intermediate of the gas-phase abstraction NiCl2 + SiH3 → NiCl + SiH3Cl, doublet, with both the old and the new bonds / ωB97M-V//ωB97X-D3(BJ) (remark: not checked against measurements) / relative enthalpy ΔH at 298 K (isolated reactants taken as zero) -202.2 kJ mol⁻¹
ligand-transfer intermediate in the gas-phase reaction BCl$_{3}$ + BH$_{3}$ → BHCl$_{2}$ + BH$_{2}$Cl, singlet, with both the old and the new bonds / PW6B95-D3(BJ)//ωB97X-D3(BJ) (remark: not checked against measurements) / relative enthalpy ΔH at 298 K (isolated reactants taken as zero) -48.4 kJ mol⁻¹
reactant complex of the gas-phase reaction Mo(MeCp)(CO)(NO) + Si(OH)2(OSiH3)2 → MoH(OSi(OH)(OSiH3)2)(MeCp)(CO)(NO), singlet; second reactant: a molecular model of a geminal silanol; surface modeled: silica / r2SCAN-D4//ωB97X-D3(BJ) (remark: not checked against measurements) / relative enthalpy ΔH at 298 K (isolated reactants taken as zero) -168.9 kJ mol⁻¹
product complex of the gas-phase protolysis Ir(MeCp)(cod) + HI → Ir(cod)I + MeCpH, singlet; MeCpH: 1-methylcyclopentadiene, cod: 1,5-cyclooctadiene / PW6B95-D3(BJ)//ωB97X-D3(BJ) (remark: not checked against measurements) / relative enthalpy ΔH at 298 K (isolated reactants taken as zero) -52.8 kJ mol⁻¹
pre-reaction complex of the gas-phase ligand exchange MoO$_{2}$I$_{2}$ + AlH(CH$_{3}$)$_{2}$ → MoH(O)$_{2}$I + Al(CH$_{3}$)$_{2}$I, singlet / PW6B95-D3(BJ)//ωB97X-D3(BJ) (remark: not checked against measurements) / relative enthalpy ΔH at 298 K (isolated reactants taken as zero) -94.8 kJ mol⁻¹
ligand-transfer intermediate in the gas-phase reaction IrF$_{6}$ + Al(C$_{2}$H$_{5}$)$_{3}$ → Ir(C$_{2}$H$_{5}$)F$_{5}$ + Al(C$_{2}$H$_{5}$)$_{2}$F, quartet, whose only reacting bonds are the old Ir-F and the new Al-F / r2SCAN-D4//ωB97X-D3(BJ) (remark: not checked against measurements; strong spin-orbit coupling is left out) / relative enthalpy ΔH at 298 K (isolated reactants taken as zero) -259.2 kJ mol⁻¹
the product complex of the gas-phase ligand exchange Rh(acac)(cod) + Al(CH3)3 → Rh(CH3)(cod) + Al(acac)(CH3)2, singlet; acac: acetylacetonate, cod: 1,5-cyclooctadiene / ωB97M-V//ωB97X-D3(BJ) (remark: not checked against measurements) / relative enthalpy ΔH at 298 K (isolated reactants taken as zero) -161.3 kJ mol⁻¹
reactant complex of the gas-phase reaction Al(CH3CH(CH3)O)(CH3)2 + Si(OH)(OSiH3)3 → Al(OSi(OSiH3)3)(CH3CH(CH3)O)(CH3) + CH4, singlet; second reactant: a molecular model of a lone silanol; surface modeled: silica / r2SCAN-D4//ωB97X-D3(BJ) (remark: not checked against measurements) / relative enthalpy ΔH at 298 K (isolated reactants taken as zero) -94.5 kJ mol⁻¹
ligand-transfer intermediate in the gas-phase reaction MoO$_{2}$F$_{2}$ + AlH(CH$_{3}$)$_{2}$ → MoH(O)$_{2}$F + Al(CH$_{3}$)$_{2}$F, singlet, with both the old and the new bonds / PBE0-D3(BJ)//ωB97X-D3(BJ) (remark: not checked against measurements) / relative enthalpy ΔH at 298 K (isolated reactants taken as zero) -138.4 kJ mol⁻¹
reactant complex (RC) for the abstraction CoCl$_{2}$(g) + H(g) → CoCl(g) + HCl(g), triplet / ωB97M-V//ωB97X-D3(BJ) (remark: not checked against measurements) / relative enthalpy ΔH at 298 K (isolated reactants taken as zero) -109.1 kJ mol⁻¹
reactant complex of the gas-phase reaction Ru(tmm)(CO)2 + SiH(OSiH3)3 → RuH(Si(OSiH3)3)(tmm)(CO)2, singlet; second reactant: a molecular model of a hydride; surface modeled: silica; tmm: trimethylenemethane / PW6B95-D3(BJ)//ωB97X-D3(BJ) (remark: not checked against measurements) / relative enthalpy ΔH at 298 K (isolated reactants taken as zero) -114.7 kJ mol⁻¹
the reactant complex of the gas-phase abstraction Ru(cymene)(chd) + H → Ru(cyclo[C(C(CH3)2)CHCHC(CH3)CHCH])(chd) + H2, doublet; chd: 1,3-cyclohexadiene, cymene: p-cymene / PW6B95-D3(BJ)//ωB97X-D3(BJ) (remark: not checked against measurements) / relative enthalpy ΔH at 298 K (isolated reactants taken as zero) -77.5 kJ mol⁻¹
pre-reaction complex of the gas-phase ligand exchange Al(CH$_{3}$)$_{2}$Cl + AlH$_{3}$ → AlH(CH$_{3}$)Cl + AlH$_{2}$(CH$_{3}$), singlet / PW6B95-D3(BJ)//ωB97X-D3(BJ) (remark: not checked against measurements) / relative enthalpy ΔH at 298 K (isolated reactants taken as zero) -137.5 kJ mol⁻¹
reactant complex of the gas-phase abstraction Ru(acac)2(CO)2 + H → Ru(CH3C(O)CHC(CH2)O)(acac)(CO)2 + H2, doublet; acac: acetylacetonate / PW6B95-D3(BJ)//ωB97X-D3(BJ) (remark: not checked against measurements) / relative enthalpy ΔH at 298 K (isolated reactants taken as zero) -1.2 kJ mol⁻¹
reactant adduct in the vapor-phase protolysis step MoOF$_{4}$ + N$_{2}$H$_{4}$ → MoO(NH$_{2}$NH)F$_{3}$ + HF, singlet / PBE0-D3(BJ)//ωB97X-D3(BJ) (remark: not checked against measurements) / relative enthalpy ΔH at 298 K (isolated reactants taken as zero) -92.8 kJ mol⁻¹
product complex of the vapor-phase ligand redistribution Al(CH$_{3}$)$_{2}$Cl + Si$_{2}$H$_{6}$ → AlH(CH$_{3}$)$_{2}$ + SiH$_{3}$SiH$_{2}$Cl, singlet / PBE0-D3(BJ)//ωB97X-D3(BJ) (remark: not checked against measurements) / relative enthalpy ΔH at 298 K (isolated reactants taken as zero) 45.9 kJ mol⁻¹